First-principles data

Task: estimate the r2SCAN result for SiC2N4 (space group Pn-3m).
Answer: atomic volume 20.9 Å^3/atom